First-principles data

When Y2ScNi (Pnma) is calculated with DFT-r2SCAN, the formation energy from the elements is -0.20 eV/atom.

We ran DFT-r2SCAN on Rb2NiF4 (I4/mmm) and found that its formation energy from the elements is -2.73 eV/atom.

When triclinic Ag3Cu3P2S8 (P1) is calculated with DFT-r2SCAN, the formation energy from the elements is -0.31 eV/atom.

When Sr3FeTiO7 (I4mm) is calculated with r2SCAN+U, the formation energy from the elements is -2.90 eV/atom.

When monoclinic Cu13Ge2 (C2/m) is calculated with DFT-r2SCAN, the formation energy from the elements is 0.01 eV/atom.

We ran r2SCANh on monoclinic MgHg7Zn24S32 (Cm) and found that its formation energy from the elements is -0.87 eV/atom.

When orthorhombic CuGeAsSe (Pmn21) is calculated with DFT-HSE06, the formation energy from the elements is -0.24 eV/atom.

We ran r2SCAN+rVV10 on Ag6Au5 (C2/m) and found that its formation energy from the elements is -0.01 eV/atom.

We ran DFT-PBEsol on orthorhombic V3CAs (Cmcm) and found that its formation energy from the elements is -0.60 eV/atom.

We ran DFT-r2SCAN on monoclinic Tb2NiIr (P21/m) and found that its formation energy from the elements is -0.70 eV/atom.

When hexagonal NaFeN (P63mc) is calculated with DFT-r2SCAN, the formation energy from the elements is -0.15 eV/atom.

When orthorhombic TaNb4B6 (Cmmm) is calculated with DFT-r2SCAN, the formation energy from the elements is -0.84 eV/atom.